HSE06 hybrid DFT run on monoclinic HfO₂, Nb_Hf–In_Hf complex finished: net spin moment at charge +1 = 1 μ_B, net spin moment at charge 0 = 0 μ_B, net spin moment at charge -1 = 1 μ_B, net spin moment at charge -2 = 2 μ_B